Within r²SCAN, rhombohedral Sc4Rh3Pt in R-3m, no. 166 is found to have a volume of 16.8 Å³/atom.

triclinic Na2FeU2(C2O4)6·4H2O in P-1, no. 2 was studied in r2SCAN+U, where its volume equals 11.1 Å³/atom.

Within r²SCAN, monoclinic Tl3PaV2S6 in C2/m, no. 12 is found to have a volume of 22.9 Å³/atom.

Within r²SCAN, tetragonal Mg2Ir5ZnB2 in P4/mbm, no. 127 is found to have a volume of 12.9 Å³/atom.